Calculated properties

AgCo₅Al₆ (Cmmm) / PBEsol+SOC / density of states within about 0.4 eV of the Fermi level: 0.509 states/eV per atom / largest spin moment on one atom: 0.470 μB / largest orbital moment on one atom, in size: 0.022 μB
Ni₅BiIn₉ (P31m) / HSE12s / density of states within about 0.4 eV of the Fermi level: 0.308 states/eV per atom
CoRh3Cu4Al8 (Imm2), +0.75% biaxial strain in the (001) plane / DFT-HSE06 / density of states within about 0.4 eV of the Fermi level: 0.084 states/eV per atom
HgInGa₄Se₈ (P4̄2m), under biaxial strain of +1% in the (001) plane / OFR2 / density of states within about 0.4 eV of the Fermi level: 0.263 states/eV per atom
YSb₂ (P4/nmm) / PBEsol+SOC / density of states within about 0.4 eV of the Fermi level: 0.559 states/eV per atom
GeSi₁₂C (R3m), under biaxial strain of +1.5% in the (0001) plane / WC / density of states within about 0.4 eV of the Fermi level: 0.060 states/eV per atom
MoWRu6Ge8 (R3) / DFT-r2SCAN / density of states within about 0.4 eV of the Fermi level: 0.561 states/eV per atom
LaCu₃O₄ (Pm3̄n), at 4 GPa / HSEsol+SOC / density of states within about 0.4 eV of the Fermi level: 0.298 states/eV per atom
Zr5Se6Te4 (P-3m1), +1% biaxial strain in the (0001) plane, other dimensions held / r2SCAN+rVV10 / density of states within about 0.4 eV of the Fermi level: 0.237 states/eV per atom / energy relative to the unstrained cell: 1.685 meV/atom / mean in-plane stress, positive in tension: 1.028 GPa
Hf7Ni6 (R-3m), on the lattice of Ti7Ni6 / optPBE-vdW / density of states within about 0.4 eV of the Fermi level: 0.851 states/eV per atom
CaPd₄O₈ (R3̄m), (0001)-plane biaxial strain: +3%, cell clamped out of plane / DFT-PBEsol (remark: doubtful: the average over energy may be far from the value at the Fermi level itself, and can even change the other way) / density of states within about 0.4 eV of the Fermi level: 0.705 states/eV per atom
ordered InSb₀.₅As₀.₅ (P6̄m2) / r2SCAN-L / density of states within about 0.4 eV of the Fermi level: 0.453 states/eV per atom